Calculated properties

Calculations on Ca2MgAu3 (space group P-3m1) with r²SCAN yield a product of resistivity and electron mean free path along the least favourable axis of 15.8 ×10⁻¹⁶ Ω m².
Calculations on orthorhombic La2Cu3Ga (space group Imm2) with r²SCAN yield a product of resistivity and electron mean free path along the least favourable axis of 22.1 ×10⁻¹⁶ Ω m².